Calculated properties

ordered ZnSe₀.₅Te₀.₅ (R3m) | GW (G₀W₀@HSE06) | computed electronic band gap 1.97 eV; vs lab value: ZnSe0.5Te0.5 (alloy, F-43m): band gap = 2.3 eV